DFT results

- Nb4W2Si3Ge in Immm: HISS (remark: doubtful: it includes the strain energy of another functional's geometry) energy relative to the Amm2 order -0.454 meV/atom
- tetragonal TaAu5 in P4/mmm, under uniaxial strain of +0.75% in the [100] direction: DFT (PBEsol) volume 17.3 Å³ per atom
- tetragonal V2GaS4 in I4_1/amd: PET-OMat-S (machine-learned potential) (remark: without LO-TO splitting) highest zone-center phonon frequency 341 cm⁻¹
- PtPdSi2 in Fm-3m: HSE12 calculated band gap 0.00 eV